| Crystal | Space group | System | Theory | Remark | Work function [eV] |
|---|---|---|---|---|---|
| Nb2TiC | P6_3/mmc | (10-10) surface, slab thickness = 10.6 Å | HSE06 hybrid DFT | - | 3.3 |
| SbGaSe2Te | - | Br_Se defect (2-fold site) in a sheet, 1 of 8 replaced | HSE06 hybrid DFT | doubtful | 5.1 |
| Nb2AgF12 | - | sheet | MS1 | - | 8.3 |
| Nb2TiCN2 | I4/mmm | (110) surface, slab thickness = 6.5 Å | HISS | - | 2.8 |
| AlGa8Ni6 | R-3 | (0001) surface, slab thickness = 9.7 Å | HISS | - | 4.4 |
| Mo4Nb | Fmmm | (010) surface, slab thickness = 4.5 Å | r²SCAN+SOC | - | 4.5 |
| In2Ag3Ca2 | C2/m | (100) surface, slab thickness = 10.2 Å | rMS-RPBEl | - | 3.2 |
| Mg3Y2Au4 | - | (10-10) film, about 8 Å thick (on the ordered crystal's own axes), with Ag for the outermost Au | DFT (PBEsol) | - | 3.4 |